Simulation summary

1. Nb3IrPt2 [P4/mmm]: r2SCAN meta-GGA formation energy -0.68 eV atom⁻¹
2. ZrNb2 [Cmcm]: HSE06 hybrid DFT formation energy 0.09 eV atom⁻¹
3. AuAg [I41/amd]: PBEsol+D3(BJ) formation energy -0.06 eV atom⁻¹ [expt.: Ag0.5Au0.5 (alloy, Fm-3m): formation enthalpy -0.95 kcal/mol (solid solution)]
4. Eu4PtPd [C2/m]: PET-OMat-S (machine-learned potential) formation energy -0.59 eV atom⁻¹